Simulation summary

Task: estimate the DFT-LDA result for trigonal SnSi5 (P3m1, no. 156) ((0001) plane strained biaxially by +2.4%, remaining dimensions unchanged).
Answer: energy relative to the unstrained cell 15.57 meV/atom and mean in-plane stress, positive in tension 4.563 GPa

Task: estimate the DFT (PBEsol) result for Mg3FeSi2O8 (Pmc21) (+2% biaxial strain in the (001) plane, other dimensions held).
Answer: net moment 0.29 μB/atom

Q: What does DFT (PBE) give for β-cristobalite SiO2 (Fd-3m, no. 227) (+2.4% [001] uniaxial strain)?
A: The energy relative to the unstrained cell is 2.571 meV/atom and the uniaxial stress, positive in tension is 2.055 GPa.

Q: What does DFT (PBEsol) give for AlGa3O6 (Cm) (+0.75% biaxial strain in the (001) plane)?
A: The lattice constant a is 12.24 Å, the lattice constant b is 3.029 Å, the lattice constant c is 5.751 Å, the density is 5.334 g/cm³, the mean distance to the nearest neighbour is 1.861 Å and the shortest distance from O to its first shell of neighbours is 1.834 Å.

Q: What does DFT (PBE) give for PtNiSi4 (R-3m)?
A: The density of states within about 0.2 eV of the Fermi level is 0.325 states/eV per atom.

Task: estimate the HSE06@PBE result for In3AlO6 (R3).
Answer: calculated band gap 3.06 eV

Task: estimate the PET-OMat-S (machine-learned potential) result for tetragonal AlGaSb2 (P-4m2, no. 115).
Answer: volume 30.1 Å³/atom

Task: estimate the PW91 result for a 2D slab of SnTi2ZrS8 (both in-plane lattice constants changed by +4%).
Answer: electron affinity 5.89 eV

Task: estimate the DFT-LDA result for tetragonal PbInAg6 (P4/mmm, no. 123).
Answer: volume 18.1 Å³/atom

Q: What does PET-OMAD-S (machine-learned potential) give for monoclinic TiTaV2C4 (P2/c, no. 13) (biaxially strained by -1.5% in the (100) plane)?
A: The volume is 9.4 Å³/atom.

Q: What does DFT (PBEsol) give for orthorhombic Zn3Mg2O5 (Imm2, no. 44)?
A: The volume is 11.8 Å³/atom.

Task: estimate the DFT (PBEsol) result for ScTlSe2 (R-3m) (remark: without LO-TO splitting).
Answer: top optical phonon 264 cm-1